| Compound | Space group | Functional | Result |
|---|---|---|---|
| ordered AlP0.375As0.5Sb0.125 | Pm | TM | calculated widest gap near the Fermi level 1.014 eV; calculated gap between filled and empty levels 1.014 eV |
| Ca2CoCuN2 | Pmmm | PBEsol+DMFT | largest lasting moment of a d shell in the paramagnet 1.647 μB; largest instantaneous moment of a d shell 1.913 μB |